Simulation summary

According to r2SCAN+rVV10, CuRb2Br2Cl2 (Cmce) has a density of 3.75 g/cm3, a decomposition energy ΔE_d (compound minus competing phases) of -14 meV atom⁻¹ and a cohesive energy E_c of 3.16 eV/atom.
At the DFT-PBE level, Ag2PdCl4 (Cmce) shows a density of 4.43 g/cm3, a decomposition energy ΔE_d (compound minus competing phases) of 8 meV atom⁻¹ and a cohesive energy E_c of 2.56 eV/atom.